Simulation summary

Q: What does PBEsol with spin–orbit coupling give for Sc3IrZn3Ge2 in P-62m?
A: The electron phonon coupling lambda is 0.40, the three lowest branches share of lambda is 35 %, the superconducting temperature is 0.24 K, the superconducting temperature anisotropic is 0.32 K, the superconducting temperature by McMillan's formula is 0.29 K and the superconducting temperature by Allen and Dynes formula is 0.29 K.

Task: estimate the PBEsol with spin–orbit coupling result for MoPd2Au in P4/mmm.
Answer: electron phonon coupling lambda 0.37, three lowest branches share of lambda 46 %, superconducting temperature 0.14 K, superconducting temperature anisotropic 2.0 K, superconducting temperature by McMillan's formula 0.16 K and superconducting temperature by Allen and Dynes formula 0.16 K